DFT results

When molybdenum oxydibromide [C2/m] is calculated with r2SCAN, for the best-conducting or the mean polarisation, the energy of the lowest plasmon for the best-conducting or the mean polarisation is 2.13 eV.
We ran PBE, for the best-conducting or the mean polarisation on Sn3Sb2Te3 [P4/mmm] (wavelength: 633, thickness: 10) and found that its energy of the lowest plasmon for the best-conducting or the mean polarisation is 5.26 eV.
When Cu4KS3 [P4/mmm] (wavelength: 2480, thickness: 10) is calculated with r2SCAN, for the best-conducting or the mean polarisation, the energy of the lowest plasmon for the best-conducting or the mean polarisation is 1.05 eV.
When NaOsO2Cl2 [Amm2] is calculated with r2SCAN, for the best-conducting or the mean polarisation, the energy of the lowest plasmon for the best-conducting or the mean polarisation is 2.64 eV.
When LiLuRh2 [Fm-3m] (wavelength: 633, thickness: 10) is calculated with PBEsol, for the best-conducting or the mean polarisation, the energy of the lowest plasmon for the best-conducting or the mean polarisation is 11.11 eV.
When Ge2Ir2Sr [I4/mmm] (wavelength: 532, thickness: 10) is calculated with PBEsol, for the best-conducting or the mean polarisation (remark: above a zero of ε1 at 1.83 eV that is too damped to count), the energy of the lowest plasmon for the best-conducting or the mean polarisation is 14.91 eV.
When BaBiI [P4/nmm] is calculated with r2SCAN, for the best-conducting or the mean polarisation, the energy of the lowest plasmon for the best-conducting or the mean polarisation is 2.30 eV.
When AcBa2Nb7O17 [P2/m] (wavelength: 555, thickness: 200) is calculated with r2SCAN, for the best-conducting or the mean polarisation (remark: above a zero of ε1 at 1.43 eV that is too damped to count), the energy of the lowest plasmon for the best-conducting or the mean polarisation is 13.55 eV.